Formula & Symmetry & System & Functional & Result \\
\hline
Ru & P63/mmc & Si-F pair (Si on Ru's site and F off-centre on a vacant Ru site), 96-site supercell, 3.46 Å apart, on lattice sites 3.79 Å apart, sharing 2 host neighbours, F beside 3 Ru & r²SCAN & change in the relaxation volume on pairing -0.2 Å³; largest displacement of a host atom 0.06 Å; Bader charge of Si 0.32 e; shortest Si-Ru distance 2.62 Å; displacement of Si off the lattice site 0.02 Å; Bader charge of F -0.68 e \\
Cu & Fm-3m & Ta-P pair (Ta on Cu's site and P on Cu's site), 108-site supercell, 3.59 Å apart, on lattice sites 3.57 Å apart, sharing 4 host neighbours & r²SCAN & change in the relaxation volume on pairing 0.4 Å³; largest displacement of a host atom 0.07 Å; Bader charge of Ta 1.15 e; shortest Ta-Cu distance 2.58 Å; displacement of Ta off the lattice site 0.03 Å; Bader charge of P -0.55 e \\